Computed values

K2Co2Ge2O7 in Ama2 by PBE+U -> maximum local spin moment 2.680 Bohr magnetons